First-principles data

Compound  System  Functional  Result
CH2CHCH2 adsorbed on Mo(111)  simulation cell of 1.2 nm² in the surface plane  rev-vdW-DF2  average formation energy per adsorbate at a coverage of 0.8 nm⁻², relative to gas-phase CH4 and H2 1.60 eV; average formation energy per adsorbate at a coverage of 1.7 nm⁻², relative to gas-phase CH4 and H2 1.61 eV; average formation energy per adsorbate at a coverage of 2.5 nm⁻², relative to gas-phase CH4 and H2 1.62 eV; average formation energy per adsorbate at a coverage of 3.3 nm⁻², relative to gas-phase CH4 and H2 1.62 eV; average formation energy per adsorbate at a coverage of 4.2 nm⁻², relative to gas-phase CH4 and H2 1.71 eV; average formation energy per adsorbate at a coverage of 5.0 nm⁻², relative to gas-phase CH4 and H2 1.95 eV
Re_Mo with adjacent adsorbed H in monolayer 2H-MoTe2 without substrate  -  dielectric-dependent range-separated hybrid r2SCAN  highest thermodynamically stable charge state 2 e; stable charge state, min. -1 e